Simulation summary

r2SCAN0 run on tetragonal PdO (space group P4_2/mmc, No. 131), under uniaxial strain of +3% in the [001] direction, other dimensions fixed finished: elastic strain energy = 13.55 meV atom⁻¹, uniaxial stress σ (positive in tension) = 11.60 GPa
DFT (r2SCAN) run on InCdPS (space group R3m, No. 160), +2.4% axial strain in the [0001] direction finished: elastic strain energy = 4.092 meV atom⁻¹, uniaxial stress σ (positive in tension) = 2.254 GPa